First-principles data

r2SCAN run on Fe₄MnW in F4̄3m, no. 216, Bi substituting for W (BiW), 1-in-4 replacement finished: lattice constant a = 6.786 Å, mean distance from the doped site to its 16 nearest neighbours = 2.900 Å, change in volume per atom = 3.262 %
r2SCAN run on Zn₃Sc₂O₆ in R3m, no. 160, Ga substituting for Zn (GaZn) (site 1 of 3), 1-in-9 replacement finished: lattice constant a = 3.326 Å, lattice constant c = 41.94 Å, mean distance from the doped site to its 4 nearest neighbours = 1.879 Å, change in volume per atom = 0.267 %